Calculated properties

crystal  system  theory  remark  ΔE_seg for the preferred segregation site, vs an interstitial site in bulk TiSi₂ (<0 = bound) [eV]
interstitial F atom at the (113) twin interface of TiSi₂ (C54)  1 solute atom per 0.72 nm², axes chosen with a < b < c  PBEsol  not checked against measurements  -2.32